The (21-30) surface of wurtzite magnesium telluride was studied in r2SCAN+rVV10, where its surface energy equals 0.44 J/m². Within DFT-r2SCAN, the (11-20) surface of Ga4CuRh2 (R3m) is found to have a surface energy of 1.18 J/m². Within r2SCAN+U, Ti2O3 (Cc) is found to have a net magnetic moment of 0.00 μB per atom. Within r2SCAN+U+rVV10, Ti7F27 (P1) (remark: the magnetic order is undecided) is found to have a largest atomic moment of 0.61 μB, a magnetisation of 0.02 T and a lead of parallel spins over the best other order of 0.0 meV per magnetic atom.